Simulation summary

P63mc 4H-SiC with 2.78% V occupancy of the C sublattice (1.3×10²¹ cm⁻³), ordered neutral dopants, h site next to 4 Si, undoped-host r2SCAN lattice, site symmetry Cs, no SOC
functional: TASK on r²SCAN geometries
remark: not checked against measurements; another form is close in energy, and other methods may prefer it
calculated mean energy of the fourth-lowest majority-spin impurity band in the gap (above the valence band edge): 1.74 eV
calculated bottom of the fourth-lowest majority-spin impurity band in the gap (above the valence band edge): 1.65 eV
calculated top of the fourth-lowest majority-spin impurity band in the gap (above the valence band edge): 1.81 eV
filling of the fourth-lowest majority-spin impurity band in the gap: 100 %
share on V of the fourth-lowest majority-spin impurity band in the gap: 70 %
share on V's neighbors of the fourth-lowest majority-spin impurity band in the gap: 8.0 %